With r2SCAN+rVV10 and r2SCAN, we obtain for yttrium thiophosphate in P$\bar{1}$, #2 a m* (hole polaron) of 2.3 m_0.
With r2SCAN meta-GGA, we obtain for CrPt2Au in P4/mmm an EFG tensor eigenvalue V$_{zz}$ for Au of -7.34 ×10²¹ V/m², a η of the EFG at Au of 0.00, an Au quadrupolar coupling magnitude of 97.1 MHz and a highest Au NQR frequency of 48.5 MHz.
Calculations on the 193Ir Mössbauer effect in Y$_{5}$Ir$_{2}$Sb in I4/mcm, #140 with r2SCAN meta-GGA yield a Mössbauer quadrupole splitting of iridium of -1.68 mm/s, an EFG tensor eigenvalue V$_{zz}$ for Ir of -9.88 ×10²¹ V/m² and a η of the EFG at Ir of 0.80.
With HSE06 + SOC, we obtain for Sr3Al2Sn2 in Immm a thermopower of the undoped material at 600 K assuming DOS-proportional scattering of -3 uV/K.
Calculations on Sc$_{4}$IrCu$_{2}$Al in R$\bar{3}$m, #166 with r2SCAN meta-GGA yield an EFG tensor eigenvalue V$_{zz}$ for Ir of 2.07 ×10²¹ V/m², a η of the EFG at Ir of 0.00, an Ir quadrupolar coupling magnitude of 40.8 MHz and a highest Ir NQR frequency of 20.4 MHz.
Calculations on the 1L Bi$_{2}$Se$_{3}$/1T-TaS$_{2}$ interface with r2SCAN+rVV10 yield a change in vacuum level upon adsorption of the 2D material of -0.084 eV.
With r2SCAN+U, we obtain for NaV$_{4}$O$_{10}$ in P$\bar{1}$, #2 a N$_{v}$ at 300 K of 6.8e+20 cm⁻³, a valence-band separation E$_{v1}$ − E$_{v2}$ within the VBM spin channel of 0.01 eV and an energy spacing ΔE between the α- and β-spin valence-band tops of 1.92 eV.
With r2SCAN + SOC, we obtain for MgFeGe4 in I4/mcm a magnetocrystalline anisotropy energy per unit volume of -0.31 MJ/m³ and a magnetic anisotropy ΔE of -0.19 meV per magnetic atom.
Calculations on a substitutional La impurity at the Ba site (La$_\text{Ba}$) in PbCl2-type barium fluoride (in the growth environment that most promotes this defect) with r2SCAN with HSE06 band edges (remark: further charges may be stable) yield a defect formation energy ΔH$_{D}$,q (q = +1, E$_{F}$ = E$_{V}$) of -6.90 eV.
With r2SCAN+rVV10, we obtain for F-43m LiAlGe(110) on Pn-3m Cu2O(110) a work per unit area to separate the interface into two free surfaces of 1.67 J/m2 and an interface dipole Δ of -0.38 eV.
With r2SCAN meta-GGA, we obtain for La$_{2}$MgIr$_{2}$ in P4/mbm, #127 an EFG tensor eigenvalue V$_{zz}$ for Ir of 15.4 ×10²¹ V/m², a η of the EFG at Ir of 0.64, an Ir quadrupolar coupling magnitude of 304 MHz and a highest Ir NQR frequency of 162 MHz.
With HSE06 + SOC, we obtain for conduction-band electrons in Zn$_{5}$SeS$_{4}$ in P3m1, #156 a 900 K Seebeck coefficient when doped to 1e+18 carriers per cubic centimeter of -422 uV/K, a 900 K Seebeck coefficient when doped to 1e+19 carriers per cubic centimeter of -231 uV/K and a 900 K Seebeck coefficient when doped to 1e+20 carriers per cubic centimeter of -87 uV/K.
With r2SCAN+rVV10, we obtain for η′-Cu$_{6}$Sn$_{5}$ (110)/hexagonal YB$_{2}$ (10$\bar{1}$1) (remark: the work of separation and contact potential missed their lab checks) a work per unit area to separate the interface into two free surfaces of 2.14 J/m2 and a contact potential difference of 1.13 eV.
Calculations on Tl2CrCl3F in Cmmm with r2SCAN+U+rVV10 yield an average QTAIM charge of Tl of 0.75 e, an average QTAIM charge of Cr of 1.50 e, an average QTAIM charge of Cl of -0.74 e and an average QTAIM charge of F of -0.80 e.
With r2SCAN meta-GGA, we obtain for ScAs/Cd$_{2}$SeTe (110) an interface energy of 0.49 J/m2.
Calculations on the 193Ir Mössbauer effect in Ir$_{2}$VGa in P4/mmm, #123 with r2SCAN meta-GGA yield a Mössbauer quadrupole splitting of iridium of 2.34 mm/s, an EFG tensor eigenvalue V$_{zz}$ for Ir of 15.2 ×10²¹ V/m² and a η of the EFG at Ir of 0.02.
With r2SCAN+rVV10, we obtain for KTh$_{2}$Se$_{6}$ in Immm, #71 a visible light transmittance of a 10 nm film of 70 %.
With r2SCAN + SOC, we obtain for Ti$_{3}$Mn$_{2}$Fe in P4/mmm, #123 a m$_{orb}$(Mn) for M ∥ c of 0.011 Bohr magnetons, a m$_{orb}$(Fe) for M ∥ c of 0.030 Bohr magnetons, an orbital moment per Mn atom (M ∥ a) of 0.011 Bohr magnetons and an orbital moment per Fe atom (M ∥ a) of 0.030 Bohr magnetons.
With r2SCAN meta-GGA, we obtain for Cu$_{2}$AuGaSe$_{4}$ in I$\bar{4}$2m, #121 an Au quadrupolar coupling magnitude of 53.8 MHz and a highest Au NQR frequency of 26.9 MHz.
With r2SCAN meta-GGA, we obtain for Y$_{3}$AuZn$_{3}$ in Imm2, #44 an EFG tensor eigenvalue V$_{zz}$ for Au of 37.1 ×10²¹ V/m², a η of the EFG at Au of 0.35, an Au quadrupolar coupling magnitude of 491 MHz and a highest Au NQR frequency of 250 MHz.
With r2SCAN with HSE06 band edges, we obtain for a substitutional La impurity at the Ba site (La$_\text{Ba}$) in Ba$_{3}$Bi$_{2}$(PO$_{4}$)$_{4}$ in C2/c, #15 (4e (0, 0.05, 0.25), under optimal growth conditions for forming this defect) a defect formation enthalpy with the Fermi energy at midgap of -0.01 eV.
Calculations on Mn$_{3}$PtO$_{8}$ in R$\bar{3}$m, #166 with r2SCAN + SOC yield a magnetocrystalline anisotropy energy per unit volume of 0.14 MJ/m³ and a magnetic anisotropy ΔE of 0.037 meV per magnetic atom.
Calculations on Y$_{3}$ZrIn$_{4}$ in P4/mmm, #123 with r2SCAN meta-GGA (remark: elastically unstable) yield an elastic constant C$_{11}$ of 51.8 GPa, an elastic constant C$_{12}$ of 91.5 GPa, an elastic constant C$_{13}$ of 58.2 GPa, an elastic constant C$_{33}$ of 83.9 GPa, an elastic constant C$_{44}$ of 47.3 GPa and an elastic constant C$_{66}$ of 46.6 GPa.
Calculations on Mo2Fe3Ni in P63/mmc with r2SCAN + SOC yield a magnetocrystalline anisotropy energy per unit volume of 1.33 MJ/m³ and a magnetic anisotropy ΔE of 0.21 meV per magnetic atom.
Calculations on the 197Au Mössbauer effect in HfPd$_{2}$Au in P4/mmm, #123 with r2SCAN meta-GGA yield a Mössbauer quadrupole splitting of gold of 2.39 mm/s, an EFG tensor eigenvalue V$_{zz}$ for Au of 22.6 ×10²¹ V/m² and a η of the EFG at Au of 0.00.
Calculations on Ba$_{2}$Pd$_{2}$Al in R$\bar{3}$m, #166 with r2SCAN+rVV10 yield an EFG tensor eigenvalue V$_{zz}$ for Ba of -4.47 ×10²¹ V/m², a η of the EFG at Ba of 0.00, a Ba quadrupolar coupling magnitude of 25.5 MHz and a highest Ba NQR frequency of 12.7 MHz.
Calculations on substitutional Ga (Ga$_\text{Si}$) in open-framework silicon (Si24) in Cmcm, #63 (8f site at (0, 0.43, 0.16), most favorable growth conditions for the defect) with r2SCAN with HSE06 band edges yield a defect formation energy ΔH$_{D}$,q (q = 0, E$_{F}$ = E$_{V}$) of 0.93 eV and a defect formation energy ΔH$_{D}$,q (q = -1, E$_{F}$ = E$_{V}$) of 0.96 eV.
Calculations on CaFeBN in P4/nmm, #129 with r2SCAN + SOC yield a magnetocrystalline anisotropy energy per unit volume of -1.42 MJ/m³ and a magnetic anisotropy ΔE of -0.43 meV per magnetic atom.
With r2SCAN + SOC, we obtain for V3MoMn2 in P4/mmm a magnetocrystalline anisotropy energy per unit volume of -0.46 MJ/m³ and a magnetic anisotropy ΔE of -0.048 meV per magnetic atom.
Calculations on Th$_{2}$OsZn in P2$_{1}$/m, #11 with r2SCAN meta-GGA yield an EFG tensor eigenvalue V$_{zz}$ for Os of 25.0 ×10²¹ V/m², a η of the EFG at Os of 0.95, an Os quadrupolar coupling magnitude of 520 MHz and a highest Os NQR frequency of 297 MHz.
Calculations on VCo2Ga3 in P4/mmm with r2SCAN + SOC yield a magnetocrystalline anisotropy energy per unit volume of 0.41 MJ/m³ and a magnetic anisotropy ΔE of 0.065 meV per magnetic atom.
Calculations on CsAuS in Cmcm, #63 with r2SCAN+rVV10 yield an EFG tensor eigenvalue V$_{zz}$ for Au of -56.2 ×10²¹ V/m² and a η of the EFG at Au of 0.10.